First-principles data

At the vdW-DF-cx level, MoRuIr₆Co₄ in P1̄ (remark: doubtful: it includes the strain energy of another functional's geometry) shows a mixing energy relative to RuIr₃Co₂ and MoIr₃Co₂ in the C2/m structure of -15.93 meV atom⁻¹.